DFT results

PtNi3O6 in R3, neutral O vacancy (site 2 of 2), 40-atom cell, from the pure elements / r2SCAN meta-GGA / defect formation energy: 2.73 eV